DFT (PBEsol) gives rutile-structured TiO2 with 1 indium substituted for titanium and 1 interstitially incorporated hydrogen per 8 formula units (most stable of the configurations considered, sp. gr. P1, a ≤ b (ideal rutile axes), single domain at 0 K, cell fixed at its stress-free shape and volume) (remark: the same calculation in r2SCAN+rVV10 missed its lab check; undoped rutile TiO2 comes out much too soft) an avg. static dielectric constant κ of 90.3, a static dielectric constant ε0 in the a direction of 95.3, a static relative permittivity along the b axis of 91.5 and a static dielectric tensor component εcc of 84.1. DFT (r2SCAN) predicts that t-ZrO2:Gd (P42/nmc) with 12.5% Gd on the cation sublattice and 3.12% charge-compensating V_O on the O sublattice (relaxed lattice parameters and positions (zero stress), one Zr28Gd4O62 SQS, no configurational averaging) (remark: the same calculation in r2SCAN+rVV10 missed its lab check; the tetragonal cell is distorted, and is tetragonal only on average; the cell is held, and may deform if free) has a tr(ε^S)/3 (static, relative) of 36.5, a smallest principal static relative permittivity, strain-clamped of 30.2, an intermediate principal static dielectric constant at constant strain of 35.3 and a maximum principal static dielectric constant, strain-clamped of 44.0. r2SCAN+rVV10 gives monoclinic (P21/c) Hf0.5Zr0.5O2 with Al on 6.25% and Ge on 3.12% of cation sites and compensating vacancies on 1.56% of O sites (relaxed lattice parameters and positions (zero stress), one Zr15Hf14Al2GeO63 SQS, no configurational averaging) a tr(ε^S)/3 (static, relative) of 18.4, a smallest principal static relative permittivity, strain-clamped of 15.9, an intermediate principal static dielectric constant at constant strain of 18.7 and a maximum principal static dielectric constant, strain-clamped of 20.5. r2SCAN+rVV10 predicts that t-Hf0.5Zr0.5O2:Y (P42/nmc) with 6.25% Y on the cation sublattice and 1.56% charge-compensating V_O on the O sublattice (epitaxially strained to the (001) plane of the polar phase at +3% biaxial strain, in its own lowest-energy orientation, single Hf15Zr15Y2O63 SQS) (remark: this method missed its lab check; the tetragonal cell is distorted, and is tetragonal only on average) has a tr(ε^S)/3 (static, relative) of 28.6, a static relative permittivity perpendicular to the film plane, strain held fixed, 4-fold axis lying in the plane of 28.5, a smallest principal static relative permittivity, strain-clamped of 17.8, an intermediate principal static dielectric constant at constant strain of 28.1 and a maximum principal static dielectric constant, strain-clamped of 40.0. r2SCAN+rVV10 gives polar orthorhombic (Pca21) Hf0.5Zr0.5O2 with Er on 6.25% of the cation sites and compensating vacancies on 1.56% of the O sites ((001) layer biaxially strained by +2%, one Hf15Zr15Er2O63 quasirandom cell, no configurational averaging) (remark: not checked against measurements) a tr(ε^S)/3 (static, relative) of 25.0, a clamped out-of-plane dielectric constant of the film (static) of 26.3, a mean electronic dielectric constant of 4.82, a static dielectric constant along the long a axis at fixed strain of 21.1, a low-frequency dielectric constant along [010], clamped cell of 27.8 and an ε33^S (static, polar axis c) of 26.3. r2SCAN+rVV10 gives polar orthorhombic (Pca2_1) Hf0.5Zr0.5O2, Gd on 6.25% of cation sites, Sc on 6.25% of cation sites, compensating O vacancies on 3.12% of O sites (relaxed lattice parameters and positions (zero stress), one Hf14Zr14Gd2Sc2O62 SQS, no configurational averaging) (remark: the polar phase is strongly distorted) a tr(ε^S)/3 (static, relative) of 26.4, a static dielectric constant along the long a axis at fixed strain of 21.0, a low-frequency dielectric constant along [010], clamped cell of 26.6 and an ε33^S (static, polar axis c) of 31.6. DFT (PBEsol) predicts that sub-stoichiometric tetragonal ZrO2 (P42/nmc) with 1.56% uncompensated vacancies on O sites (epitaxially matched to polar-phase (001) at 0% in-plane biaxial strain, oriented to minimize its own energy, Zr32O63 cell) (remark: the same calculation in r2SCAN+rVV10 missed its lab check) has a tr(ε^S)/3 (static, relative) of 57.5, a static relative permittivity perpendicular to the film plane, strain held fixed, 4-fold axis lying in the plane of 77.1, a smallest principal static relative permittivity, strain-clamped of 19.2, an intermediate principal static dielectric constant at constant strain of 75.5 and a maximum principal static dielectric constant, strain-clamped of 77.9. hybrid DFT (HSE06) gives monoclinic P21/c Hf0.5Zr0.5O2 co-doped with In (12.5%) and Ta (12.5%) on the cation sublattice (relaxed lattice parameters and positions (zero stress), one Hf12Zr12In4Ta4O64 SQS, no configurational averaging) a tr(ε^S)/3 (static, relative) of 19.0, a smallest principal static relative permittivity, strain-clamped of 15.6, an intermediate principal static dielectric constant at constant strain of 19.8 and a maximum principal static dielectric constant, strain-clamped of 21.4. DFT (PBEsol) gives rutile TiO2 with 4 Al for Ti and 2 O vacancies in 16 formula units (lowest arrangement found, stress-free, space group C2/m, the ideal rutile cell's axes a ≤ b, single domain at 0 K and fixed strain) (remark: the same calculation in r2SCAN+rVV10 missed its lab check; undoped rutile TiO2 comes out much too soft) an avg. static dielectric constant κ of 31.5, a static dielectric constant ε0 in the a direction of 22.4, a static relative permittivity along the b axis of 21.1 and a static dielectric tensor component εcc of 50.9. DFT (PBEsol) predicts that monoclinic (P21/c) Hf0.5Zr0.5O2 with Gd on 3.12% of the cation sites and F on 1.56% of the anion sites (stress-free, one quasi-random Zr16Hf15GdO63F cell) has a tr(ε^S)/3 (static, relative) of 19.3, a smallest principal static relative permittivity, strain-clamped of 15.9, an intermediate principal static dielectric constant at constant strain of 20.2 and a maximum principal static dielectric constant, strain-clamped of 21.9. DFT-LDA gives rutile-structured TiO2 with 1 strontium substituted for titanium and 2 interstitially incorporated hydrogen per 16 formula units (most stable of the configurations considered, sp. gr. P1, a ≤ b (ideal rutile axes), single domain at 0 K, cell fixed at its stress-free shape and volume) (remark: the same calculation in r2SCAN+rVV10 missed its lab check; the rutile cell can't hold a distortion that may lower it; undoped rutile TiO2 comes out much too soft) an avg. static dielectric constant κ of 110, a static dielectric constant ε0 in the a direction of 97.7, a static relative permittivity along the b axis of 93.2 and a static dielectric tensor component εcc of 138. hybrid DFT (HSE06) gives zirconium-doped HfO2 in the polar Pca2_1 phase, Zr on 75% of cation sites (relaxed lattice parameters and positions (zero stress), one Zr24Hf8O64 SQS, no configurational averaging) a tr(ε^S)/3 (static, relative) of 23.7, a static dielectric constant along the long a axis at fixed strain of 20.3, a low-frequency dielectric constant along [010], clamped cell of 25.7 and an ε33^S (static, polar axis c) of 25.0. DFT (r2SCAN) predicts that tetragonal (P42/nmc) HfO2 with Ti on 12.5% of the cation sites (clamped to the polar phase's (111) plane at -2% biaxial strain, in its own lowest orientation, one quasi-random Hf28Ti4O64 cell) (remark: the same calculation in r2SCAN+rVV10 missed its lab check; the tetragonal cell is distorted, and is tetragonal only on average; linear only in small fields; functionals disagree widely) has a tr(ε^S)/3 (static, relative) of 38.1, an out-of-plane static permittivity at fixed strain, fourfold axis about 55° from the film normal of 38.0, a smallest principal static relative permittivity, strain-clamped of 18.5, an intermediate principal static dielectric constant at constant strain of 42.1 and a maximum principal static dielectric constant, strain-clamped of 53.6. r2SCAN+rVV10 with PBEsol's Born charges and ε∞ gives rock-salt-structured MgO with Mg-site Ca substitution (8 in 16 f.u.) (monodomain at 0 K and constant strain, one unstressed quasi-random configuration, SG P1, pseudocubic lattice parameters a ≤ b ≤ c) (remark: this method missed its lab check; a very soft mode makes the permittivity uncertain along one axis; r2SCAN+rVV10 misses the rise in permittivity seen in real (Be,Mg)O films) an avg. static dielectric constant κ of 27.2, a static dielectric constant ε0 in the a direction of 31.9, a static relative permittivity along the b axis of 23.1 and a static dielectric tensor component εcc of 26.6. hybrid DFT (HSE06) predicts that polar orthorhombic (Pca21) Hf0.75Zr0.25O2 with Sc on 6.25% of the cation sites and compensating vacancies on 1.56% of the O sites (relaxed lattice parameters and positions (zero stress), one Hf23Zr7Sc2O63 SQS, no configurational averaging) has a tr(ε^S)/3 (static, relative) of 21.5, a static dielectric constant along the long a axis at fixed strain of 18.8, a low-frequency dielectric constant along [010], clamped cell of 22.7 and an ε33^S (static, polar axis c) of 22.9. r2SCAN+rVV10 with PBEsol's Born charges and ε∞ predicts that perovskite SrTiO3 with 1 Y for Ti and 1 F for O in 8 formula units (lowest arrangement found, stress-free, space group P1, pseudocubic axes a ≤ b ≤ c, single domain at 0 K and fixed strain) (remark: this method missed its lab check; the cell is polar, so this may be a frozen ferroelectric's response; omits the quantum motion that keeps real SrTiO3 non-polar) has an avg. static dielectric constant κ of 61.1, a static dielectric constant ε0 in the a direction of 74.1, a static relative permittivity along the b axis of 61.3 and a static dielectric tensor component εcc of 48.0. DFT (r2SCAN) gives polar orthorhombic (Pca21) ZrO2 with N on 3.12% of the anion sites and compensating vacancies on 1.56% of the O sites ((001) film at 0% biaxial strain, Zr32O61N2 cell) (remark: not checked against measurements) a tr(ε^S)/3 (static, relative) of 25.7, a clamped out-of-plane dielectric constant of the film (static) of 28.1, a mean electronic dielectric constant of 5.12, a static dielectric constant along the long a axis at fixed strain of 22.0, a low-frequency dielectric constant along [010], clamped cell of 27.0 and an ε33^S (static, polar axis c) of 28.1. r2SCAN+rVV10 with PBEsol's Born charges and ε∞ gives rutile TiO2 with 2 Al for Ti and 2 Sb for Ti in 8 formula units (lowest arrangement found, stress-free, space group Cmmm, the ideal rutile cell's axes a ≤ b, single domain at 0 K and fixed strain) (remark: this method missed its lab check; undoped rutile TiO2 comes out much too soft) an avg. static dielectric constant κ of 38.3, a static dielectric constant ε0 in the a direction of 22.8, a static relative permittivity along the b axis of 22.8 and a static dielectric tensor component εcc of 69.1. DFT-LDA predicts that Hf0.5Zr0.5O2:Ge (6.25 cat%) in the monoclinic P21/c phase (epitaxially strained to the (111) plane of the polar phase at -2% biaxial strain, in its own lowest-energy orientation, single Hf15Zr15Ge2O64 SQS) (remark: not checked against measurements; the monoclinic phase is strongly distorted) has a tr(ε^S)/3 (static, relative) of 21.0, a static permittivity normal to the film at fixed strain, with its long axis at about 55° to the film's normal, its twofold axis at about 55° to the film's normal and the normal within its acute angle of 20.6, a mean electronic dielectric constant of 5.11, a smallest principal static relative permittivity, strain-clamped of 16.1, an intermediate principal static dielectric constant at constant strain of 21.0 and a maximum principal static dielectric constant, strain-clamped of 26.0. DFT-LDA predicts that polar orthorhombic (Pca21) ZrO2 with Ge on 12.5% of the cation sites, with the dopants filling adjacent cation planes in turn, normal to the polar phase's a axis (stress-free, Zr28Ge4O64 cell) has a tr(ε^S)/3 (static, relative) of 24.8, a static dielectric constant along the long a axis at fixed strain of 20.5, a low-frequency dielectric constant along [010], clamped cell of 25.9 and an ε33^S (static, polar axis c) of 28.1. DFT (r2SCAN) gives monoclinic HfO2, space group P21/c, doped with aluminum (6.25% of cation sites) and containing 1.56% compensating oxygen vacancies (epitaxially strained to the (111) plane of the polar phase at -2% biaxial strain, in its own lowest-energy orientation, single Hf30Al2O63 SQS) (remark: not checked against measurements; the monoclinic phase is strongly distorted) a tr(ε^S)/3 (static, relative) of 20.3, a static permittivity normal to the film at fixed strain, with its long axis at about 55° to the film's normal, its twofold axis at about 55° to the film's normal and the normal within its acute angle of 18.8, a mean electronic dielectric constant of 4.45, a smallest principal static relative permittivity, strain-clamped of 14.5, an intermediate principal static dielectric constant at constant strain of 20.2 and a maximum principal static dielectric constant, strain-clamped of 26.3. r2SCAN+rVV10 gives polar orthorhombic (Pca21) Hf0.5Zr0.5O2 with Be on 6.25% of the cation sites and compensating vacancies on 3.12% of the O sites (relaxed lattice parameters and positions (zero stress), one Hf15Zr15Be2O62 SQS, no configurational averaging) a tr(ε^S)/3 (static, relative) of 23.3, a static dielectric constant along the long a axis at fixed strain of 19.5, a low-frequency dielectric constant along [010], clamped cell of 23.9 and an ε33^S (static, polar axis c) of 26.6. DFT (PBEsol) predicts that polar orthorhombic (Pca2_1) ZrO2, Y on 12.5% of cation sites, Ti on 6.25% of cation sites, compensating O vacancies on 3.12% of O sites (relaxed lattice parameters and positions (zero stress), one Zr26Y4Ti2O62 SQS, no configurational averaging) (remark: the polar phase is strongly distorted) has a tr(ε^S)/3 (static, relative) of 28.6, a static dielectric constant along the long a axis at fixed strain of 23.5, a low-frequency dielectric constant along [010], clamped cell of 29.7 and an ε33^S (static, polar axis c) of 32.7. DFT (PBEsol) gives ZrO2:Sn (12.5 cat%) in the monoclinic P21/c phase (relaxed lattice parameters and positions (zero stress), one Zr28Sn4O64 SQS, no configurational averaging) a tr(ε^S)/3 (static, relative) of 20.2, a smallest principal static relative permittivity, strain-clamped of 16.6, an intermediate principal static dielectric constant at constant strain of 20.9 and a maximum principal static dielectric constant, strain-clamped of 23.0. DFT-LDA predicts that rutile-structured TiO2 ((001) film strained 25% of the way to the lattice of MoO2, space group I212121, the ideal rutile cell's axes a ≤ b, single domain at 0 K and fixed strain) (remark: the same calculation in r2SCAN+rVV10 missed its lab check; its symmetry isn't settled; undoped rutile TiO2 comes out much too soft) has an avg. static dielectric constant κ of 337, a static k value in the film thickness direction of 500, a static dielectric constant ε0 in the a direction of 255, a static relative permittivity along the b axis of 255 and a static dielectric tensor component εcc of 500. DFT-LDA gives perovskite SrTiO3 with 1 Zn for Ti and 2 Nb for Ti in 8 formula units (lowest arrangement found, stress-free, space group P4, pseudocubic axes a ≤ b ≤ c, single domain at 0 K and fixed strain) (remark: the same calculation in r2SCAN+rVV10 missed its lab check; a very soft mode makes the permittivity uncertain along one axis; functionals give different space groups; the cell is polar, so this may be a frozen ferroelectric's response; omits the quantum motion that keeps real SrTiO3 non-polar) an avg. static dielectric constant κ of 265, a static dielectric constant ε0 in the a direction of 361, a static relative permittivity along the b axis of 361 and a static dielectric tensor component εcc of 73.8. DFT (PBEsol) predicts that monoclinic (P21/c) ZrO2 with Sn on 6.25% of the cation sites and uncompensated vacancies on 1.56% of the O sites (stress-free, one quasi-random Zr30Sn2O63 cell) (remark: not checked against measurements) has a tr(ε^S)/3 (static, relative) of 21.4, a mean electronic dielectric constant of 5.43, a smallest principal static relative permittivity, strain-clamped of 17.5, an intermediate principal static dielectric constant at constant strain of 22.2 and a maximum principal static dielectric constant, strain-clamped of 24.4. DFT-LDA predicts that rock-salt MgO with 2 Be for Mg in 16 formula units (one quasi-random cell, (001) film clamped to the lattice of NbN, space group P1, pseudocubic axes a ≤ b, single domain at 0 K and fixed strain) (remark: the same calculation in r2SCAN+rVV10 missed its lab check; r2SCAN+rVV10 misses the rise in permittivity seen in real (Be,Mg)O films) has an avg. static dielectric constant κ of 14.3, a static k value in the film thickness direction of 7.68, a static dielectric constant ε0 in the a direction of 17.6, a static relative permittivity along the b axis of 17.5 and a static dielectric tensor component εcc of 7.69. hybrid DFT (HSE06) predicts that monoclinic Hf0.5Zr0.5O2, space group P21/c, doped with indium (12.5% of cation sites) and containing 3.12% compensating oxygen vacancies (relaxed lattice parameters and positions (zero stress), one Hf14Zr14In4O62 SQS, no configurational averaging) has a tr(ε^S)/3 (static, relative) of 17.5, a smallest principal static relative permittivity, strain-clamped of 15.1, an intermediate principal static dielectric constant at constant strain of 17.8 and a maximum principal static dielectric constant, strain-clamped of 19.4. r2SCAN+rVV10 gives ZrO2, tetragonal, S.G. P42/nmc, 25% of cation sites occupied by Ge (relaxed lattice parameters and positions (zero stress), one Zr24Ge8O64 SQS, no configurational averaging) (remark: this method missed its lab check; the tetragonal cell is distorted, and is tetragonal only on average) a tr(ε^S)/3 (static, relative) of 30.2, a smallest principal static relative permittivity, strain-clamped of 18.0, an intermediate principal static dielectric constant at constant strain of 34.2 and a maximum principal static dielectric constant, strain-clamped of 38.4. DFT (PBEsol) predicts that polar orthorhombic (Pca2_1) Hf0.5Zr0.5O2, La on 3.12% of cation sites, Sc on 3.12% of cation sites, compensating O vacancies on 1.56% of O sites (relaxed lattice parameters and positions (zero stress), one Hf15Zr15LaScO63 SQS, no configurational averaging) has a tr(ε^S)/3 (static, relative) of 24.8, a static dielectric constant along the long a axis at fixed strain of 21.9, a low-frequency dielectric constant along [010], clamped cell of 26.3 and an ε33^S (static, polar axis c) of 26.1. DFT-LDA gives tetragonal (P42/nmc) ZrO2 with Ti on 12.5% of the cation sites (clamped to the polar phase's (111) plane at +2% biaxial strain, in its own lowest orientation, one quasi-random Zr28Ti4O64 cell) (remark: the same calculation in r2SCAN+rVV10 missed its lab check; the tetragonal cell is distorted, and is tetragonal only on average; functionals disagree widely) a tr(ε^S)/3 (static, relative) of 43.1, an out-of-plane static permittivity at fixed strain, fourfold axis about 55° from the film normal of 38.3, a smallest principal static relative permittivity, strain-clamped of 20.3, an intermediate principal static dielectric constant at constant strain of 50.3 and a maximum principal static dielectric constant, strain-clamped of 58.8.